First-principles data

At the DD-PBE0 on HSE06 geometries level, the Sc_Hf–In_Hf pair in monoclinic HfO2 (space group P21/c) (charge -1, spin 1/2, about C1 symmetry, nucleus: Hf with 7 O at 2.02 to 2.28 Å, 4.63 Å from the atom with the most spin) (remark: a lower, rearranged state exists) shows a spin density integrated over the atom's Voronoi cell of 0.002 electrons.

According to r²SCAN on HSE06 geometries, a Mn_Si center in β-SiC (3C polytype, charge 0, spin 3/2, about Cs symmetry, nucleus: Si with 4 C at 1.88 to 1.89 Å, 3.08 Å from the atom with the most spin, mean of 2 alike) has a spin density integrated over the atom's Voronoi cell of 0.010 electrons.